First-principles data

We ran B3LYP on SnSi2 (space group I-4m2) (-1% biaxial strain in the (001) plane) and found that its calculated energy band gap is 1.52 eV.